Within r2SCAN, orthorhombic In5AsSb4 (Imm2) is found to have a density of 5.581 g/cm³, a mean distance to the nearest neighbour of 2.764 Å, a lattice constant a of 4.578 Å, a lattice constant b of 22.88 Å, a lattice constant c of 6.455 Å and a mean distance from the In site to its 4 nearest neighbours of 2.802 Å. monoclinic intermetallic Co3Pt6CuNi2 (C2/m) was studied in r2SCAN, where its density equals 15.77 g/cm³, its mean distance to the nearest neighbour equals 2.627 Å, its lattice constant a equals 4.669 Å, its lattice constant b equals 8.088 Å, its lattice constant c equals 8.665 Å and its β of the conventional cell equals 100.3 °. Within r2SCAN, monoclinic InAlTe2 (indium aluminum telluride) (C2/m) is found to have a density of 4.252 g/cm³, a mean distance to the nearest neighbour of 2.765 Å, a lattice constant a of 11.87 Å, a lattice constant b of 6.556 Å, a lattice constant c of 7.975 Å and a β of the conventional cell of 92.34 °. rhombohedral HgPbNaKCl6 (R3) was studied in r2SCAN, where its density equals 3.900 g/cm³, its mean distance to the nearest neighbour equals 2.758 Å, its lattice constant a equals 7.243 Å, its lattice constant c equals 19.19 Å, its mean distance from K to its 6 nearest neighbours equals 3.131 Å and its mean distance from Na to its 6 nearest neighbours equals 2.852 Å. rhombohedral Pb2Cd3STe4 (R3m) was studied in r2SCAN, where its density equals 5.795 g/cm³, its mean distance to the nearest neighbour equals 2.843 Å, its lattice constant a equals 4.512 Å, its lattice constant c equals 63.09 Å and its mean distance from the Pb site to its 4 nearest neighbours equals 3.117 Å. Within PBEsol, hexagonal intermetallic AgLuZn (P-62m) is found to have a density of 10.17 g/cm³, a mean distance to the nearest neighbour of 2.742 Å, a lattice constant a of 7.196 Å, a lattice constant c of 3.803 Å and a mean distance from the Ag site to its 12 nearest neighbours of 3.002 Å. Within r2SCAN, rhombohedral Al3BP4 (R3m) is found to have a density of 2.432 g/cm³, a mean distance to the nearest neighbour of 2.221 Å, a lattice constant a of 3.718 Å, a lattice constant c of 36.91 Å and a mean distance from the P site to its first shell of neighbours of 2.282 Å. hexagonal Rb2O (rubidium oxide) (P63/mmc) was studied in PBEsol, where its density equals 2.876 g/cm³, its mean distance to the nearest neighbour equals 2.728 Å, its lattice constant a equals 4.148 Å and its shortest distance from Rb to another atom equals 2.728 Å. Experiment gives Rb2O (cubic, Fm-3m) a density of 4 g/cm³ (298 K). Within r2SCAN, monoclinic NaRbBi2O4 (sodium rubidium bismuth oxide) (C2) is found to have a density of 6.060 g/cm³, a mean distance to the nearest neighbour of 2.201 Å, a lattice constant a of 7.676 Å, a lattice constant b of 9.044 Å, a lattice constant c of 5.858 Å and a β of the conventional cell of 127.3 °. rhombohedral TiGaO3 (titanium gallium oxide) (R-3) was studied in r2SCAN, where its density equals 5.428 g/cm³, its mean distance to the nearest neighbour equals 1.936 Å, its lattice constant a equals 5.016 Å, its lattice constant c equals 13.95 Å and its mean distance from the Ga site to its 6 nearest neighbours equals 2.002 Å. rhombohedral BaGeF (R-3m) was studied in r2SCAN, where its density equals 5.285 g/cm³, its mean distance to the nearest neighbour equals 2.658 Å, its lattice constant a equals 4.280 Å, its lattice constant c equals 27.20 Å and its mean distance from the Ge site to its first shell of neighbours equals 2.650 Å. monoclinic Hg4SSe2Te (C2/m) was studied in r2SCAN, where its density equals 9.567 g/cm³, its mean distance to the nearest neighbour equals 2.793 Å, its lattice constant a equals 13.58 Å, its lattice constant b equals 4.069 Å, its lattice constant c equals 7.138 Å and its β of the conventional cell equals 99.76 °. Within r2SCAN, hexagonal Hf3Zr3Ge2Si (P-62m) is found to have a density of 9.223 g/cm³, a mean distance to the nearest neighbour of 2.774 Å, a lattice constant a of 7.333 Å, a lattice constant c of 3.799 Å and a mean distance from Hf to its 12 nearest neighbours of 3.035 Å. cubic intermetallic TiPt2Al (Fm-3m) was studied in PBEsol, where its density equals 12.87 g/cm³, its mean distance to the nearest neighbour equals 2.691 Å, its lattice constant a equals 6.214 Å and its mean distance from the Pt site to its 8 nearest neighbours equals 2.691 Å. monoclinic MgHg3SSe3 (Pm) was studied in r2SCAN, where its density equals 6.693 g/cm³, its mean distance to the nearest neighbour equals 2.582 Å, its lattice constant a equals 7.002 Å, its lattice constant b equals 4.284 Å, its lattice constant c equals 7.403 Å and its β of the conventional cell equals 90.17 °. Co8SiGe (P4/m) was studied in r2SCAN, where its density equals 8.554 g/cm³, its mean distance to the nearest neighbour equals 2.450 Å, its lattice constant a equals 5.547 Å, its lattice constant c equals 3.610 Å, its mean distance from Si to its 12 nearest neighbours equals 2.488 Å and its mean distance from Ge to its 12 nearest neighbours equals 2.532 Å.